DFT results

compound & case & method & remark & isotropic component of the ¹⁷⁷Hf hyperfine tensor [MHz] & ¹⁷⁷Hf anisotropic hyperfine parameter b (A∥ = a + 2b) [MHz] \\
\hline
m-HfO2 & substitutional barium on the hafnium site, charge -1, spin 1/2, about C1 symmetry, nucleus: Hf with 7 O at 2.02 to 2.32 Å, 2.12 Å from the atom with the most spin & r²SCAN on HSE06 geometries & this charge is never the stable one; the isotropic part lacks core polarization & -7.33 & 1.48 \\